Computed values

Q: What does r2SCAN+rVV10 with HSE06 band edges give for Te vacancy in CdAlSbTe (R3m) (in the growth that favours it most) (remark: further charges may be stable)?
A: The formation energy with Fermi level at valence band top (charge +2) is 0.99 eV, the formation energy with Fermi level at valence band top (charge +1) is 1.73 eV, the formation energy with Fermi level at valence band top (charge 0) is 1.44 eV, the formation energy with Fermi level at valence band top (charge -1) is 2.78 eV, the formation energy with Fermi level at valence band top (charge -2) is 4.06 eV and the formation energy with Fermi level at valence band top (charge -3) is 6.44 eV.

Task: estimate the HSE result for the complex formed by W incorporated on the Hf sublattice and Si incorporated on the Hf sublattice in HfO4Zr (Pc, monoclinic) (ordered mixed crystal).
Answer: binding energy (positive if they attract) (Si_Hf(+1) + W_Hf(+2) → Si_Hf–W_Hf(+3)) 0.31 eV, binding energy (positive if they attract) (Si_Hf(0) + W_Hf(+2) → Si_Hf–W_Hf(+2)) 0.70 eV, binding energy (positive if they attract) (Si_Hf(0) + W_Hf(+1) → Si_Hf–W_Hf(+1)) 0.49 eV, binding energy (positive if they attract) (Si_Hf(0) + W_Hf(0) → Si_Hf–W_Hf(0)) 0.08 eV and binding energy (positive if they attract) (Si_Hf(0) + W_Hf(-1) → Si_Hf–W_Hf(-1)) 0.40 eV

Q: What does r2SCAN with HSE06 band edges give for an O vacancy in Mo3O12Y2 (P-42_1m, tetragonal) (8f site at (0.04, 0.81, 0.1)) (remark: further charges may be stable)?
A: The unpaired electrons (charge +2) is 0.00, the unpaired electrons (charge +1) is 1 and the unpaired electrons (charge 0) is 0.00.

Task: estimate the r²SCAN result for the complex formed by an Al vacancy and Ca incorporated on the Al sublattice in AlN (remark: Ca_Al–v_Al(+2) can rearrange into a lower defect; the host may rearrange around Ca_Al–v_Al(+2); Ca_Al–v_Al(+1) can rearrange into a lower defect; the host may rearrange around Ca_Al–v_Al(+1); Ca_Al–v_Al can rearrange into a lower defect).
Answer: transition level above valence band (+2/+1) 0.12 eV

Task: estimate the HSE result for the complex formed by Zn incorporated on the Al sublattice and N incorporated on the O sublattice in α-Al2O3 (R-3c, rhombohedral).
Answer: transition level above valence band (+2/0) 1.66 eV, transition level below conduction band (+2/0) 6.45 eV, transition level above valence band (0/-1) 2.04 eV, transition level below conduction band (0/-1) 6.06 eV, transition level above valence band (-1/-2) 3.77 eV and transition level below conduction band (-1/-2) 4.33 eV

Task: estimate the r2SCAN+rVV10 with HSE06 band edges result for a Te-on-O antisite defect in LiO2Rb5Te (P4/mmm, tetragonal).
Answer: unpaired electrons (charge +1) 1 and unpaired electrons (charge 0) 0.00

Task: estimate the r²SCAN result for Al8Cu4Y (101) (I4/mmm, tetragonal) (outermost layer Al, subsurface Cu2Al2).
Answer: work function 4.32 eV

Task: estimate the r²SCAN result for Cu/Ti site exchange in Cu3OTi3 (Fd-3m, cubic) (charge: 0).
Answer: energy to exchange two nearby atoms 1.42 eV